Compound & Symmetry & System & Method & Result \\
\hline
orthorhombic copper germanium sulfide (Cu$_{2}$GeS$_{3}$) & Imm2, No. 44 & +1.5% biaxial strain parallel to (001) & DFT-PBEsol & density of states within about 0.2 eV of the Fermi energy 0.116 states/eV per atom; elastic strain energy 2.206 meV per atom; average in-plane stress (σ$_{xx}$ + σ$_{yy}$)/2 (tensile > 0) 1.352 GPa \\
trigonal SnGe$_{2}$SeTe$_{2}$ & P-3m1, No. 164 & +2% biaxial strain parallel to (11-20) & DFT-PBEsol & density of states within about 0.2 eV of the Fermi energy 0.037 states/eV per atom; elastic strain energy 7.021 meV per atom; average in-plane stress (σ$_{xx}$ + σ$_{yy}$)/2 (tensile > 0) 2.168 GPa \\
tetragonal TiPd$_{2}$ & I4/mmm, No. 139 & - & DFT (LDA) & density of states within about 0.2 eV of the Fermi energy 0.716 states/eV per atom; mean Fermi velocity ⟨v$_{F}$⟩ 3.186 10⁵ m/s \\
orthorhombic HfTi$_{2}$Ga$_{4}$ & Immm, No. 71 & external pressure of 8 GPa & HISS & density of states within about 0.2 eV of the Fermi energy 0.306 states/eV per atom \\
tetragonal Mn$_{2}$FeCoC$_{4}$ & I-4, No. 82 & uniaxial [001] strain of -3.6% & SOGGA & density of states within about 0.2 eV of the Fermi energy 0.463 states/eV per atom; spin polarisation of the electronic states near the Fermi level -83.72 %; largest atomic spin magnetic moment 0.701 Bohr magnetons \\
orthorhombic Ca$_{2}$PtAu & Amm2, No. 38 & uniaxial [100] strain of +2.4% & WC & density of states within about 0.2 eV of the Fermi energy 0.355 states/eV per atom; mean Fermi velocity ⟨v$_{F}$⟩ 6.762 10⁵ m/s \\
CrNi5Cu2 & I4/mmm & - & PBEsol+SOC & density of states within about 0.2 eV of the Fermi energy 1.177 states/eV per atom; largest atomic spin magnetic moment 1.396 Bohr magnetons; maximum magnitude of the site-projected orbital moment 0.012 Bohr magnetons \\
Pd7Cu & Fmmm & - & HSE12s & density of states within about 0.2 eV of the Fermi energy 0.935 states/eV per atom \\